Simulation summary

[r2SCAN] Mn₃FeH (P4/mmm): ΔEf = 0.03 eV/atom
[r2SCAN] NaYRh₄B₄ (F222): ΔEf = -0.59 eV/atom
[PBE] CoAsO₄ (P2₁/c): ΔEf = -1.04 eV/atom
[PBE] Rb2WO4 (Fd-3m): ΔEf = -2.15 eV/atom
[r²SCAN+rVV10] MnZnP (P4/nmm): ΔEf = -0.33 eV/atom
[r²SCAN+rVV10] Rb₂BaCaBr₆ (P2₁/c): ΔEf = -2.23 eV/atom
[r2SCAN] CsNaHgTe₂ (I4̄m2): ΔEf = -0.88 eV/atom
[r2SCAN] Ba2CoSbO6 (P4mm): ΔEf = -2.19 eV/atom
[PBE] TmP (Fm-3m): ΔEf = -1.63 eV/atom
[r²SCAN+rVV10] Rb₂Pt₃Te₄ (P6₃/mmc): ΔEf = -0.65 eV/atom
[r²SCAN+U] vanadium oxydifluoride (I4₁): ΔEf = -2.75 eV/atom
[r2SCAN] NdNiO₃ (Pnma): ΔEf = -2.45 eV/atom
[r²SCAN0] rubidium hexafluorotantalate (Fm3̄m): ΔEf = -3.58 eV/atom
[r2SCAN] Ce₂NpO₆ (P3̄m1): ΔEf = -3.71 eV/atom
[r²SCAN+rVV10] CsHgSb (P6̄m2): ΔEf = -0.48 eV/atom
[r²SCAN+U] TiSiF₆ (R3̄): ΔEf = -3.41 eV/atom